| Formula | Symmetry | System | Theory | Formation energy from the elements [eV atom⁻¹] |
|---|---|---|---|---|
| monoclinic WSeCl3 | C2/m | - | r2SCAN+rVV10 | -0.98 |
| monoclinic RhI2Cl | C2/m | - | r2SCAN+rVV10 | -0.54 |
| In3SiH3Te3 | Cm | - | DFT-r2SCAN | -0.19 |
| Au2ReBr2Cl4 | P21212 | - | r2SCAN+rVV10 | -0.50 |
| tetragonal CaLa2Se4 | P4/mmm | - | r2SCAN+rVV10 | -2.11 |
| hexagonal Gd3V2B10 | P6/mmm | - | DFT-PBE | -0.59 |
| orthorhombic TbPtGe2 | Immm | - | DFT-r2SCAN | -0.96 |
| rhombohedral Pr5Fe2B6 | R-3m | spin-unpolarized | DFT-PBE | -0.35 |
| cubic rubidium hexafluoroniobate | Fm-3m | - | DFT-HSE06 | -3.31 |
| monoclinic Mn2TiO6 | Pm | - | r2SCAN+rVV10 | -2.47 |
| NbSe2 | P63/mmc | - | vdW-DF-cx | -0.88 |
| NaSrP | P-62m | - | DFT-PBE | -0.82 |
| CsBaF3 | R3c | - | DFT-r2SCAN | -3.59 |
| rhombohedral CaEuO2 | R-3m | - | r2SCAN+rVV10 | -3.16 |
| trigonal Re2Pd | P-3m1 | spin-unpolarized | DFT-r2SCAN | -0.01 |
| hexagonal CsRuO3 | P-6m2 | - | DFT-r2SCAN | -1.40 |
| tetragonal LaIr2PtIn4 | P4/mmm | - | DFT-r2SCAN | -0.57 |
| Li3Mg2RuO6 | C2/m | - | DFT-r2SCAN | -2.20 |
| orthorhombic KBa2O | Cmme | - | DFT-PBE | -1.29 |
| cubic Rh8B | Fm-3m | - | DFT-r2SCAN | -0.01 |
| Zr3Ir3PbBi2 | Imm2 | - | DFT-r2SCAN | -0.70 |
| triclinic NdTcB2O8 | P-1 | - | r2SCAN+rVV10 | -2.46 |
| monoclinic silver vanadium phosphorus oxide | C2/m | - | DFT-r2SCAN | -1.82 |
| V2Mn4BeB2 | I4/mcm | - | DFT-r2SCAN | -0.30 |